Task: estimate the GW (G0W0@PBE) result for yttrium thallium bromide (YTlBr4) (space group Cmmm, no. 65).
Answer: calculated direct band gap 4.729 eV

Q: What does HSE06@PBE give for magnesium zinc oxide (Mg4Zn3O7) (space group Cm, no. 8)?
A: The calculated band-gap energy is 4.40 eV.

Task: estimate the MACE-MPA-0 (machine-learned potential) result for Ga3AlP2Bi2 (space group Amm2) (remark: doubtful: it relaxed to a cell whose proportions differ from the given one's by over 8%).
Answer: ΔE_f -0.14 eV per atom

Q: What does DFT-PBEsol give for Sr2HfSnO6 (space group P4/m) (remark: doubtful)?
A: The electron effective mass is 0.47 m_e.

Q: What does GLLB-SC give for ScAl3N4 (space group Cm) (+2% biaxial strain in the (100) plane, other dimensions held)?
A: The electron effective mass is 0.32 m_e.

Task: estimate the DFT-PBE result for mercury cadmium telluride (HgCdTe2) (space group F-43m, no. 216).
Answer: ΔE_f -0.33 eV per atom

Task: estimate the DFT-PBEsol result for copper potassium selenide (Cu2KSe2) (space group I4/mmm, no. 139).
Answer: ρλ product along [001] 96.44 10⁻¹⁶ Ω m²

Q: What does HSE06@PBE give for strontium lead chloride (SrPbCl4) (space group R-3m, no. 166) (+4.5% axial strain along [11-20] at fixed cross-section)?
A: The calculated direct band gap is 5.258 eV.

In experiments on Ti2AlC0.5N0.5 (alloy, hexagonal, P63/mmc), the density is 4.2 g/cm³ (polycrystal, experimental density).
Q: What does DFT-PBE give for Ti4Al2CN (space group P-3m1, no. 164)?
A: The lattice parameter along the a axis is 3.034 Å, the unit-cell edge length c is 13.66 Å, the ρ_calc is 4.142 g/cm3 and the mean nearest-neighbor separation is 2.284 Å.

Q: What does DFT (LDA) give for trigonal barium silicide (remark: doubtful: it includes the strain energy of another functional's geometry)?
A: The energy per atom referenced to the Pnma structure is -47.17 meV/atom.

In experiments on Zn0.6Mg0.4O (alloy, wurtzite, P63mc), the optical gap is 4.35 eV (film, 298 K, direct-gap plot, excitonic edge, barrier layer, optical transmittance).
Task: estimate the DFT-PBE result for Mg2Zn3O5 (space group Imm2) (-1.5% uniaxial strain along [100]).
Answer: calculated direct band gap 1.498 eV

Q: What does DFT-r2SCAN give for intermetallic ThPdSn (space group F-43m, no. 216)?
A: The mean atomic volume is 26.0 Å³ per atom.

Task: estimate the DFT-PBEsol result for Ca2Mn2N (space group P4/mmm) (-0.5% biaxial strain in the (001) plane).
Answer: DOS within ~0.4 eV of E_F 0.833 states/eV per atom

Task: estimate the HSE06@PBE result for hafnium tin oxide (HfSn3O8) (space group P-42m, no. 111) (pressurized to 4 GPa).
Answer: calculated band-gap energy 3.52 eV

Q: What does DFT-PBEsol give for copper cadmium tin oxide (Cu2CdSnO4) (space group P-3m1, no. 164) (-3% axial strain along [1-100] at fixed cross-section) (remark: doubtful)?
A: The DOS within ~0.2 eV of E_F is 0.410 states/eV per atom and the E(ε) − E(0) is 6.030 meV/atom.

Task: estimate the SCAN result for intermetallic K3NaAu8 (space group P3m1, no. 156).
Answer: DOS within ~0.4 eV of E_F 0.233 states/eV per atom

Task: estimate the DFT-PBE result for rhenium nickel phosphide (ReNiP) (space group Pnma, no. 62) (keeping the MnNiP lattice).
Answer: DOS within ~0.4 eV of E_F 0.692 states/eV per atom

Task: estimate the DFT-PBEsol result for Ti8CN3 (space group C222, no. 21) (pressurized to 12 GPa).
Answer: longest C–neighbour distance in the first coordination sphere 2.045 Å and dilatation ΔV/V -5.612 %

Task: estimate the DFT (LDA) result for CuSn8Sb (space group C222) (remark: doubtful).
Answer: DOS within ~0.2 eV of E_F 0.553 states/eV per atom

Task: estimate the PET-OMat-S (machine-learned potential) result for Zn5S3Se2 (space group R3m, no. 160).
Answer: ΔE_f -0.76 eV per atom

Task: estimate the PBE0 result for Al4PAs2Sb (space group Amm2, no. 38).
Answer: calculated direct band gap 2.173 eV

Q: What does DFT-PBEsol give for GaAl2Sb3 (space group P3m1) (+0.8% biaxial strain in the (10-10) plane)?
A: The E(ε) − E(0) is 1.173 meV/atom and the ⟨σ_∥⟩ (tension positive) is 0.833 GPa.

Task: estimate the MEAM (force field) result for NiAl (space group R-3m) (-0.8% uniaxial strain along [1-100]).
Answer: E(ε) − E(0) 0.264 meV/atom and applied uniaxial stress (σ > 0 for tension) -0.842 GPa

Task: estimate the DFT (LDA) result for Sn4SSe2Te (space group Pm, no. 6).
Answer: electron effective mass 0.25 m_e

Q: What does SevenNet-l3i5 (machine-learned potential) give for Ta2MoOs (space group Fm-3m) (remark: without LO-TO splitting)?
A: The maximum zone-center phonon frequency (no LO-TO splitting) is 146 cm⁻¹.

Q: What does WC give for SnGeSi6 (space group P-42m, no. 111)?
A: The calculated band-gap energy is 0.15 eV.

Task: estimate the DFT-PBEsol result for rock salt cobaltous oxide (remark: not the ground state).
Answer: magnetic moment per atom 1.46 Bohr magnetons per atom

Task: estimate the DFT-PBE result for intermetallic AlNb (space group P4/mmm, no. 123) (keeping the AlMn lattice).
Answer: C33 418.0 GPa, C44 217.5 GPa, Hill-averaged Poisson ratio 0.367, isotropic aggregate V_P 7.855 km s⁻¹, polycrystalline transverse sound velocity 3.597 km s⁻¹ and θ_D from the mean sound velocity 510.4 K

Q: What does DFT-PBEsol give for GeSiO4 (space group P321) (P321 order with 62% unlike pairs)?
A: The ΔE_f is -2.25 eV per atom.

Q: What does DFT-PBE give for intermetallic Ni3Pd3Sn2 (space group Pm, no. 6)?
A: The ⟨d_NN⟩ (Pd site, 12-fold coordination) is 2.770 Å.

Task: estimate the DFT (LDA) result for InGaSbAs (space group P3m1, no. 156).
Answer: mean atomic volume 28.1 Å³ per atom

Q: What does DFT-PBE give for SrIn2SbP (space group P6_3mc, no. 186) (+1.5% axial strain along [0001] at fixed cross-section)?
A: The mean nearest-neighbor separation is 2.877 Å, the shortest Sb–neighbor distance in the first coordination shell is 2.853 Å and the longest Sb–neighbour distance in the first coordination sphere is 2.853 Å.